DFT results

Task: estimate the PBEsol ΔSCF on r2SCAN+rVV10 geometries result for a surface Al atom (bonded to 7 Al, and to 2 O of the adsorbate; 0.2 Å above the adsorbate-free surface's top heavy atom) beside reacted RuO4 (split into O3Ru (on Al) and O (on Al)) on Al(111) (clean surface) (0.91 nm⁻² coverage) (remark: its lab check passed, but had no case like this; other products may be lower).
Answer: Al 2p3/2 binding energy (referenced to the Fermi level, calibrated to one measured line) 73.44 eV and Al 2p3/2 BE shift from the substrate signal 0.80 eV